First-principles data

Within r2SCAN+rVV10, Mo3Ge(100) (Pm-3n) on top of AuI(001) (P4_2/ncm) (remark: this method failed a lab check: work of separation) is found to have a work per unit area to separate the interface into two free surfaces of 1.99 J/m2. Within r2SCAN+rVV10 with HSE06 band edges, a Cu(110) (Fm-3m) contact to NbO2(100) (I4_1/a) (remark: this method failed a lab check: a barrier's change between two metals on one substrate) is found to have a Schottky barrier height for electrons of 0.58 eV and a Schottky barrier height for holes of 0.94 eV. MgGeP2(001) (I-42d) on top of AlGaAs2(001) (P-4m2) [zincblende (100)] was studied in r2SCAN+rVV10, where its shortest interatomic distance across the interface equals 2.33 angstrom. Within a dielectric-dependent hybrid + SOC, the interface of CaTiO3 with AgSbO3, coherently strained to (001)-oriented CaTiO3 (remark: this method failed a lab check: barrier for electrons) is found to have a conduction band lineup (AgSbO3 measured from CaTiO3) of -2.171 eV. ZrSiSe(001) (P4/nmm) on top of ZrH2(101) (I4/mmm) was studied in r2SCAN+rVV10, where its work per unit area to separate the interface into two free surfaces equals 0.91 J/m2, its shortest interatomic distance across the interface equals 2.66 angstrom and its Φ(ZrSiSe) − Φ(ZrH2) equals 1.08 eV. the YCu2/CdS(000-1) interface was studied in r2SCAN with HSE06 band edges (remark: this method failed its lab check), where its Schottky barrier height for electrons equals 0.33 eV and its Schottky barrier height for holes equals 1.83 eV. Within r2SCAN with HSE06 band edges, the Pt3In/AlGaN2(000-1) interface (remark: this method failed its lab check) is found to have a Schottky barrier height for electrons of 2.91 eV and a Schottky barrier height for holes of 1.27 eV. Pm-3m MgPd(110) on P-4m2 Si3Ge(112) [diamond structure (110)] was studied in r2SCAN+rVV10, where its shortest interatomic distance across the interface equals 2.40 angstrom and its potential step due to the interface dipole equals -0.76 eV. TbMg(110) (Pm-3m) on top of Zr3O(10-11) (R-3c) was studied in r2SCAN+rVV10, where its work per unit area to separate the interface into two free surfaces equals 2.41 J/m2, its shortest interatomic distance across the interface equals 2.37 angstrom and its Φ(TbMg) − Φ(Zr3O) equals 0.49 eV. Au in Ru was studied in DFT (r2SCAN), where its change in stacking fault energy per unit solute concentration equals -38.531 mJ/m² per at.%, its stacking fault energy of the pure metal equals 702.062 mJ/m² and its solute-induced volume change ΔV per solute atom equals 3.464 Å³. Within r2SCAN+rVV10 with HSE06 band edges, ZnS(111)A (F-43m)/CaCrO4(100) (I4_1/amd) is found to have a valence band lineup (ZnS measured from CaCrO4) of 2.45 eV and a conduction band lineup (ZnS measured from CaCrO4) of 2.30 eV. the NiSi/O-terminated diamond(110) interface was studied in DFT (r2SCAN), where its interfacial energy σ equals -2.29 J/m2. Within r2SCAN+rVV10 with HSE06 band edges, I-42d CuAlS2(110) on C2/m As2Te3(201) is found to have a valence band lineup (CuAlS2 measured from As2Te3) of -0.39 eV and a conduction band lineup (CuAlS2 measured from As2Te3) of 2.08 eV. the GdSi2/diamond(100) interface was studied in DFT (r2SCAN), where its interfacial energy σ equals 3.65 J/m2. Rh(111) on HfO2(100) (polar orthorhombic hafnia structure) was studied in r2SCAN+rVV10 with HSE06 band edges, where its Schottky barrier height for electrons equals 2.46 eV. TaB2(10-12) (P6/mmm) on top of SrTiN2(001) (P4/nmm) was studied in r2SCAN+rVV10 (remark: this method failed a lab check: work of separation), where its work per unit area to separate the interface into two free surfaces equals 1.94 J/m2. Within r2SCAN+rVV10, P4/mbm Hf3Ge2(100) on Cmce Ta3I7(001) (remark: this method failed a lab check: work of separation) is found to have a work per unit area to separate the interface into two free surfaces of 0.93 J/m2. AgAlSe2(101) (I-42d) on top of CuInSe2(101) (I-42d) was studied in r2SCAN+rVV10, where its reversible work per unit area to separate the interface into two free surfaces equals 1.13 J/m2, its shortest interatomic distance across the interface equals 2.40 angstrom and its interface dipole barrier equals 0.10 eV. Within HSE06 + SOC, MgS0.25Se0.75/Hg0.1875Cd0.8125S on InP(001) is found to have a conduction band lineup (Hg0.1875Cd0.8125S measured from MgS0.25Se0.75) of -1.477 eV, a valence band lineup (MgS0.25Se0.75 measured from Hg0.1875Cd0.8125S) of -0.419 eV, a calculated energy gap of MgS0.25Se0.75 of 3.623 eV and a calculated energy gap of Hg0.1875Cd0.8125S of 1.727 eV. Within r2SCAN+rVV10, MgF2(110) (P4_2/mnm) on top of Au(100) (Fm-3m) (remark: an idealized interface; this method failed its lab check) is found to have a relaxed-ion inverse interface capacitance of 0.6 m²/F and an added EOT (electronic + ionic response) of 0.2 angstrom. Within r2SCAN+rVV10, the interface between Ca(001) and Ti2N(110) is found to have a reversible work per unit area to separate the interface into two free surfaces of 1.71 J/m2, an adhesion work (no more than twice the surface energy of the metal) of 1.10 J/m2, a contact angle of 0 deg and an equilibrium interfacial distance d0 of 1.68 angstrom. P4mm PbTiO3(100) on P63/mmc YSF(10-10) was studied in r2SCAN+rVV10, where its work per unit area to separate the interface into two free surfaces equals 0.66 J/m2, its shortest interatomic distance across the interface equals 2.19 angstrom and its potential step due to the interface dipole equals 0.03 eV. the interface of LaAl0.75Y0.25O3 with YGa0.5In0.5O3, coherently strained to (001)-oriented YGa0.5In0.5O3 was studied in a dielectric-dependent hybrid + SOC, where its valence band lineup (LaAl0.75Y0.25O3 measured from YGa0.5In0.5O3) equals 0.001 eV, its calculated energy gap of LaAl0.75Y0.25O3 equals 6.408 eV and its calculated energy gap of YGa0.5In0.5O3 equals 5.534 eV. crystalline NbPd on a-ZrO2 was studied in DFT (r2SCAN) (remark: a learned potential made the glass; this method failed its lab check), where its effective work function (EWF) equals 3.966 eV.